Calculated properties

Heusler NdCu2In
functional: HSE06
calculated bandgap energy: 0.00 eV

Sr2PdAuIn4 (Amm2), (010) surface, slab thickness = 11.4 Å
functional: WC
calculated bandgap energy: 0.00 eV

MgAg8In2 (C2/m), (100) surface, slab thickness = 14.3 Å
functional: PBEsol
calculated bandgap energy: 0.00 eV

Ta7NbN6 (C2/m)
functional: TM
calculated bandgap energy: 0.00 eV

FeRhAl2 (P4/mmm), (110) surface, slab thickness = 8.2 Å
functional: PBEsol
calculated bandgap energy: 0.00 eV

BaPtGa3, film, in (100) orientation,, ~11 Å thick, outermost Ga replaced by Al
functional: HSE06
calculated bandgap energy: 0.00 eV

Ca2C2At (C2/c)
functional: PBEsol
calculated bandgap energy: 0.00 eV

RuB (Immm)
functional: HSE06
calculated bandgap energy: 0.00 eV

Ba2InPbP (P21/m)
functional: HSE06
calculated bandgap energy: 0.22 eV

YbCu2Si2, film, in (100) orientation,, ~8 Å thick, outermost Cu replaced by Au
functional: PBEsol
calculated bandgap energy: 0.00 eV

TaNbAs2Se2 (C2/c)
functional: LDA
calculated bandgap energy: 0.00 eV

Zr3CoGe2 (Pnma), (100) surface, slab thickness = 10.6 Å
functional: r2SCAN
calculated bandgap energy: 0.00 eV